Computed values

compound, space group, system, theory, result
tetragonal Y3Au2In, P4/mmm, +2% biaxial strain in the (100) plane, WC, density of states N(E) averaged over approximately EF ± 0.2 eV 0.714 states/eV per atom; total energy per atom referenced to zero strain 5.964 meV per atom; average in-plane stress (tensile positive) 1.912 GPa
MgIrCu2, P4/mmm, -, LDA, density of states N(E) averaged over approximately EF ± 0.2 eV 0.501 states/eV per atom; mean magnitude of the group velocity on the Fermi surface 5.295 10⁵ m/s
NbAuAl2, P4/mmm, +2% biaxial strain in the (100) plane, optB88-vdW, density of states N(E) averaged over approximately EF ± 0.2 eV 0.344 states/eV per atom; mean magnitude of the group velocity on the Fermi surface 4.770 10⁵ m/s; total energy per atom referenced to zero strain 7.744 meV per atom; average in-plane stress (tensile positive) 3.731 GPa
monoclinic ordered Ti2In0.5Ga0.5, C2/m, -, PBEsol, density of states N(E) averaged over approximately EF ± 0.2 eV 0.847 states/eV per atom; arithmetic mean of the Voigt and Reuss shear moduli 58.70 GPa; Hill Young's modulus EH 151.6 GPa; Poisson's ratio (Voigt–Reuss–Hill average) 0.291; isotropic aggregate VP 5.670 km/s; transverse sound velocity vt of the polycrystalline aggregate 3.076 km/s
YTi2Al4, I4/mmm, -, mBEEF, density of states N(E) averaged over approximately EF ± 0.2 eV 0.844 states/eV per atom
trigonal LaMgZn2Al2, P-3m1, -, r2SCAN, "density of states N(E) averaged over approximately EF ± 0.2 eV 0.415 states/eV per atom; directionally averaged bare plasma frequency 4.257 eV; ħω_p,ab 4.165 eV; Drude plasma frequency for light polarized along c 4.435 eV; direction-averaged ρλ 17.02 10⁻¹⁶ Ω m²; ρ0λ within the basal plane 17.83 10⁻¹⁶ Ω m²"
rhombohedral MgSnTe2, R-3m, -, mBEEF, density of states N(E) averaged over approximately EF ± 0.2 eV 0.034 states/eV per atom
tetragonal ScAg2Ga, P4/mmm, on the lattice of ScPd2Ga, SCAN, density of states N(E) averaged over approximately EF ± 0.2 eV 0.360 states/eV per atom; mean magnitude of the group velocity on the Fermi surface 6.332 10⁵ m/s
tetragonal AlZr2Ti, P4/mmm, on the lattice of MgZr2Ti, r2SCAN, "density of states N(E) averaged over approximately EF ± 0.2 eV 1.091 states/eV per atom; mean magnitude of the group velocity on the Fermi surface 2.643 10⁵ m/s; directionally averaged bare plasma frequency 3.971 eV; ħω_p,ab 4.061 eV; Drude plasma frequency for light polarized along c 3.785 eV; direction-averaged ρλ 13.44 10⁻¹⁶ Ω m²"
cubic MoPdNi4, F-43m, -, MS-PBEl, density of states N(E) averaged over approximately EF ± 0.2 eV 0.897 states/eV per atom
tetragonal TiCuAl, P4/nmm, -, AM05, density of states N(E) averaged over approximately EF ± 0.2 eV 0.621 states/eV per atom
tetragonal CaPtAl3, I4mm, -, sX-LDA, density of states N(E) averaged over approximately EF ± 0.2 eV 0.358 states/eV per atom
trigonal germanium ditelluride, P-3m1, -, SCAN+rVV10, density of states N(E) averaged over approximately EF ± 0.2 eV 0.537 states/eV per atom
Ag2Zn, I4/mmm, +1.2% biaxial strain in the (100) plane, PBEsol, density of states N(E) averaged over approximately EF ± 0.2 eV 0.282 states/eV per atom; mean magnitude of the group velocity on the Fermi surface 11.48 10⁵ m/s
hexagonal Ba2PtCuSb2, P-6m2, -, mBEEF, density of states N(E) averaged over approximately EF ± 0.2 eV 0.380 states/eV per atom
cubic Zr2RuPd, Fm-3m, -, PBEsol, density of states N(E) averaged over approximately EF ± 0.2 eV 0.826 states/eV per atom; mean magnitude of the group velocity on the Fermi surface 4.588 10⁵ m/s; arithmetic mean of the Voigt and Reuss shear moduli 34.08 GPa; Hill Young's modulus EH 95.99 GPa; elastic modulus C11 197.8 GPa; elastic modulus C12 163.0 GPa
tetragonal Hf2ZrRh, P4/mmm, "+1.6% uniaxial strain along [110], other dimensions held", optB88-vdW, "density of states N(E) averaged over approximately EF ± 0.2 eV 0.961 states/eV per atom; mean magnitude of the group velocity on the Fermi surface 3.452 10⁵ m/s; total energy per atom referenced to zero strain 3.296 meV per atom; σ (uniaxial, tension positive) 3.142 GPa"
monoclinic Pd2Al, C2/m, -, rVV10, density of states N(E) averaged over approximately EF ± 0.2 eV 0.364 states/eV per atom
BaAuSn, P-6m2, -, r2SCAN, "density of states N(E) averaged over approximately EF ± 0.2 eV 0.621 states/eV per atom; mean magnitude of the group velocity on the Fermi surface 4.695 10⁵ m/s; directionally averaged bare plasma frequency 3.775 eV; ħω_p,ab 3.689 eV; Drude plasma frequency for light polarized along c 3.940 eV; direction-averaged ρλ 20.23 10⁻¹⁶ Ω m²"
monoclinic ordered CaHf0.5Zr0.5Sb0.5P1.5, Pm, -0.5% biaxial strain in the (001) plane, TASK, density of states N(E) averaged over approximately EF ± 0.2 eV 0.097 states/eV per atom
Ba2HfTiRh2As4, C222, on the lattice of Ba2HfTiRh2P4, LDA, density of states N(E) averaged over approximately EF ± 0.2 eV 0.409 states/eV per atom
B2 cobalt aluminide, -, +1.5% shear strain between [001] and [110], HSEsol, density of states N(E) averaged over approximately EF ± 0.2 eV 0.194 states/eV per atom; mean magnitude of the group velocity on the Fermi surface 3.730 10⁵ m/s; total energy per atom referenced to zero strain 1.367 meV per atom; shear stress τ 2.692 GPa
orthorhombic Pt2Pd2In, Immm, -, HSE06, density of states N(E) averaged over approximately EF ± 0.2 eV 0.458 states/eV per atom
tetragonal Ti2Rh, I4/mmm, "+1% biaxial strain in the (100) plane, other dimensions held", PBEsol, density of states N(E) averaged over approximately EF ± 0.2 eV 0.501 states/eV per atom; mean magnitude of the group velocity on the Fermi surface 3.917 10⁵ m/s; total energy per atom referenced to zero strain 3.633 meV per atom; average in-plane stress (tensile positive) 3.823 GPa
tetragonal MoRu3Al2, P4/mmm, -, r2SCAN, density of states N(E) averaged over approximately EF ± 0.2 eV 0.611 states/eV per atom
tetragonal BaFe2PAs, I4mm, -0.75% uniaxial strain along [100], r²SCAN+rVV10, "density of states N(E) averaged over approximately EF ± 0.2 eV 0.556 states/eV per atom; total energy per atom referenced to zero strain 0.496 meV per atom; σ (uniaxial, tension positive) -1.135 GPa"
cubic ZrNi4Ga, F-43m, -, PBEsol, density of states N(E) averaged over approximately EF ± 0.2 eV 0.837 states/eV per atom; arithmetic mean of the Voigt and Reuss shear moduli 67.28 GPa; Hill Young's modulus EH 180.7 GPa; elastic modulus C11 259.4 GPa; elastic modulus C12 158.2 GPa; elastic modulus C44 81.41 GPa
hexagonal ZrZnSi, P-6m2, -, LDA, density of states N(E) averaged over approximately EF ± 0.2 eV 0.154 states/eV per atom; mean magnitude of the group velocity on the Fermi surface 4.469 10⁵ m/s
tetragonal FeIr2Rh, I-4m2, at 6 GPa, LDA (VWN), density of states N(E) averaged over approximately EF ± 0.2 eV 1.158 states/eV per atom; mean magnitude of the group velocity on the Fermi surface 3.561 10⁵ m/s; degree of spin polarisation around EF -0.72 %; highest spin moment of any atom 2.315 μB
In2Al2NSb3, Pmm2, -, HSE06, density of states N(E) averaged over approximately EF ± 0.2 eV 0.099 states/eV per atom
ZrHf2CuN, P4/mmm, -, r²SCAN+SOC, density of states N(E) averaged over approximately EF ± 0.2 eV 0.417 states/eV per atom
tetragonal RuIrGe2, P4/mmm, -, r²SCAN-L, density of states N(E) averaged over approximately EF ± 0.2 eV 0.700 states/eV per atom; mean magnitude of the group velocity on the Fermi surface 3.793 10⁵ m/s